Calculated properties

- 4H-polytype SiC, (0001) surface with bilayer steps, remaining dangling bonds terminated by H, reaction SiCl3CH3(g) → SiCl2CH3* + Cl* (dissociative adsorption) at two neighbouring atoms of a step's edge (bare C and bare C), 2.62 nm² surface cell: transition-state theory on RPBE//r2SCAN+rVV10 (remark: r2SCAN+rVV10 missed its lab check on barriers; a spin crossing wasn't calculated; the saddle may be that of another motion) log10 of the gas-surface reaction rate in s⁻¹ per free site at a reactant gas pressure of 1 Torr and 1100 °C -7.3, log10 of the gas-surface reaction rate in s⁻¹ per free site at a reactant gas pressure of 1 Torr and 1350 °C -6.1, log10 of the gas-surface reaction rate in s⁻¹ per free site at a reactant gas pressure of 1 Torr and 1600 °C -5.1
- α-cristobalite SiO2(101) with 4.9 single silanols per nm², etch step (*O)3SiBr + HCl(g) → (*O)3SiCl + HBr(g) (HCl replacing Br), 1.63 nm² cell: transition-state theory on HSE06-D3(BJ)//r2SCAN+rVV10 with a ωB97M-V cluster correction (remark: r2SCAN+rVV10 missed its lab check on barriers) log₁₀[r(1 Torr, 25 °C)/s⁻¹] for reaction from the gas phase (r per free site) -27.3, log₁₀[r(1 Torr, 250 °C)/s⁻¹] for reaction from the gas phase (r per free site) -14.6, log₁₀[r(1 Torr, 600 °C)/s⁻¹] for reaction from the gas phase (r per free site) -7.7, log10 k (k in s⁻¹, reaction from the adsorbed state, 25 °C) -24.5, log10 k (k in s⁻¹, reaction from the adsorbed state, 250 °C) -8.6, log10 k (k in s⁻¹, reaction from the adsorbed state, 600 °C) -0.2
- H-terminated Si(111) (one H per surface Si atom), etch step (*Si)3Si• + HCl(g) → (*Si)3SiCl + H(g) (the dangling bond taking Cl from HCl), 1.15 nm² surface cell: transition-state theory on HSE06-D3(BJ)//r2SCAN+rVV10 (remark: this method missed its lab check on barriers; semilocal DFT tends to lower or remove radicals' barriers) log₁₀[r(1 Torr, 25 °C)/s⁻¹] for reaction from the gas phase (r per free site) -5.1, log₁₀[r(1 Torr, 250 °C)/s⁻¹] for reaction from the gas phase (r per free site) -1.2, log₁₀[r(1 Torr, 600 °C)/s⁻¹] for reaction from the gas phase (r per free site) 1.0, log10 k (k in s⁻¹, reaction from the adsorbed state, 25 °C) 0.3, log10 k (k in s⁻¹, reaction from the adsorbed state, 250 °C) 5.7
- Si0.5Ge0.5(100)-(2×1), with one H on each dimer atom, etch step (*Ge)Si(OH)3 + H2O(g) → *GeH + Si(OH)4(g) (H2O breaking the last Si-Ge back bond; once the site has reacted with 2 H2O), at the Si that starts bonded to O at 1.63, O at 1.64, O at 1.64 and Ge at 2.39 Å, whose 2.39 Å bond breaks, 1.22 nm² cell: transition-state theory on rev-vdW-DF2//r2SCAN+rVV10 (remark: r2SCAN+rVV10 missed its lab check on barriers; one random arrangement of the alloy) log₁₀[r(1 Torr, 25 °C)/s⁻¹] for reaction from the gas phase (r per free site) -11.1, log₁₀[r(1 Torr, 250 °C)/s⁻¹] for reaction from the gas phase (r per free site) -5.7, log₁₀[r(1 Torr, 600 °C)/s⁻¹] for reaction from the gas phase (r per free site) -2.7, log10 k (k in s⁻¹, reaction from the adsorbed state, 25 °C) -7.0, log10 k (k in s⁻¹, reaction from the adsorbed state, 250 °C) 0.9, log10 k (k in s⁻¹, reaction from the adsorbed state, 600 °C) 5.1